DFT results

We ran r²SCAN on VNi4P16 (C2/c, No. 15) and found that its mean absorption of a small sphere in water from 700 to 1350 nm is 4.4 μm² per μm³ and its mean absorption of a small sphere in water from 400 to 700 nm is 8.8 μm² per μm³.

When V2Pd (Fmmm, No. 69) is calculated with r²SCAN, the mean absorption of a small sphere in water from 700 to 1350 nm is 3.7 μm² per μm³ and the mean absorption of a small sphere in water from 400 to 700 nm is 9.7 μm² per μm³.

When ZrBeP (P4/nmm, No. 129) (wavelength: 633, thickness: 10) is calculated with PBEsol, the mean absorption of a small sphere in water from 700 to 1350 nm is 5.4 μm² per μm³ and the mean ε2 of the transitions between bands from 800 to 2500 nm is 26.6.

We ran r²SCAN on ScRh3Ir2 (P-3m1) and found that its mean absorption of a small sphere in water from 700 to 1350 nm is 2.2 μm² per μm³ and its mean absorption of a small sphere in water from 400 to 700 nm is 11.5 μm² per μm³.

We ran r²SCAN on BaRh2P2 (I4/mmm) and found that its mean absorption of a small sphere in water from 700 to 1350 nm is 9.9 μm² per μm³ and its mean absorption of a small sphere in water from 400 to 700 nm is 17.3 μm² per μm³.

We ran r2SCAN+rVV10 on CaCuGa (Pnma, No. 62) and found that its mean absorption of a small sphere in water from 700 to 1350 nm is 6.0 μm² per μm³ and its mean absorption of a small sphere in water from 400 to 700 nm is 21.4 μm² per μm³.

We ran r2SCAN+rVV10 on antimony arsenide (Fm-3m, No. 225) and found that its mean absorption of a small sphere in water from 700 to 1350 nm is 0.7 μm² per μm³ and its mean absorption of a small sphere in water from 400 to 700 nm is 2.5 μm² per μm³.

We ran r²SCAN on Sc2TcAu (Fm-3m, No. 225) (wavelength: 633, thickness: 10) and found that its mean absorption of a small sphere in water from 700 to 1350 nm is 5.7 μm² per μm³ and its mean ε2 of the transitions between bands from 800 to 2500 nm is 56.0.

When Ba3PdGa5 (P-62m, No. 189) (wavelength: 633, thickness: 10) is calculated with PBEsol, the mean absorption of a small sphere in water from 700 to 1350 nm is 6.1 μm² per μm³ and the mean ε2 of the transitions between bands from 800 to 2500 nm is 32.5.

When V2RuSi (F-43m, No. 216) is calculated with r²SCAN, the mean absorption of a small sphere in water from 700 to 1350 nm is 2.7 μm² per μm³ and the mean absorption of a small sphere in water from 400 to 700 nm is 5.8 μm² per μm³.

When IrB (P-6m2) is calculated with r²SCAN, the mean absorption of a small sphere in water from 700 to 1350 nm is 5.0 μm² per μm³ and the mean absorption of a small sphere in water from 400 to 700 nm is 11.5 μm² per μm³.

We ran PBE on ScCu4Zn (F-43m, No. 216) (wavelength: 633, thickness: 10) and found that its mean absorption of a small sphere in water from 700 to 1350 nm is 3.7 μm² per μm³ and its mean ε2 of the transitions between bands from 800 to 2500 nm is 45.3.

We ran r²SCAN on Mg2RuZn (Fm-3m, No. 225) and found that its mean absorption of a small sphere in water from 700 to 1350 nm is 5.5 μm² per μm³ and its mean absorption of a small sphere in water from 400 to 700 nm is 20.5 μm² per μm³.

When Mg2HfRu2 (I4/mmm, No. 139) is calculated with r²SCAN, the mean absorption of a small sphere in water from 700 to 1350 nm is 7.1 μm² per μm³ and the mean absorption of a small sphere in water from 400 to 700 nm is 16.6 μm² per μm³.

We ran r2SCAN+rVV10 on ZrTiRh (I4mm, No. 107) and found that its mean absorption of a small sphere in water from 700 to 1350 nm is 3.9 μm² per μm³ and its mean absorption of a small sphere in water from 400 to 700 nm is 12.3 μm² per μm³.

We ran r²SCAN on CaIn7Ga (Fmm2, No. 42) and found that its mean absorption of a small sphere in water from 700 to 1350 nm is 1.4 μm² per μm³ and its mean absorption of a small sphere in water from 400 to 700 nm is 6.7 μm² per μm³.

We ran r²SCAN on SrPd2Si2 (I4/mmm, No. 139) and found that its mean absorption of a small sphere in water from 700 to 1350 nm is 6.3 μm² per μm³ and its mean absorption of a small sphere in water from 400 to 700 nm is 33.5 μm² per μm³.

When FeSi-type rhenium monosilicide is calculated with r²SCAN, the mean absorption of a small sphere in water from 700 to 1350 nm is 7.7 μm² per μm³ and the mean absorption of a small sphere in water from 400 to 700 nm is 9.9 μm² per μm³.

We ran PBE on MgRh6P4 (P-6m2, No. 187) (wavelength: 633, thickness: 10) and found that its mean absorption of a small sphere in water from 700 to 1350 nm is 5.4 μm² per μm³ and its mean ε2 of the transitions between bands from 800 to 2500 nm is 29.7.

When HfZrIr (Fmmm, No. 69) is calculated with r2SCAN+rVV10, the mean absorption of a small sphere in water from 700 to 1350 nm is 5.1 μm² per μm³ and the mean absorption of a small sphere in water from 400 to 700 nm is 14.3 μm² per μm³.

We ran r²SCAN on NbNiP (Pnma, No. 62) and found that its mean absorption of a small sphere in water from 700 to 1350 nm is 5.0 μm² per μm³ and its mean absorption of a small sphere in water from 400 to 700 nm is 11.5 μm² per μm³.

When Sc2Ir6C (Fm-3m) is calculated with r²SCAN, the mean absorption of a small sphere in water from 700 to 1350 nm is 5.3 μm² per μm³ and the mean absorption of a small sphere in water from 400 to 700 nm is 7.8 μm² per μm³.

When CaMg2Pd (Cmcm, No. 63) is calculated with r²SCAN, the mean absorption of a small sphere in water from 700 to 1350 nm is 3.1 μm² per μm³ and the mean absorption of a small sphere in water from 400 to 700 nm is 34.1 μm² per μm³.

We ran r²SCAN on NaPtSb (F-43m, No. 216) and found that its mean absorption of a small sphere in water from 700 to 1350 nm is 3.1 μm² per μm³ and its mean absorption of a small sphere in water from 400 to 700 nm is 46.0 μm² per μm³.